At the HSEsol level, LiNb2O5 [Pmmn] shows a calculated Eg of 0.00 eV.
According to r2SCAN meta-GGA, V2Cr2O3F9 [C2, no. 5] has a largest local spin magnetic moment μ_spin of 2.850 Bohr magnetons.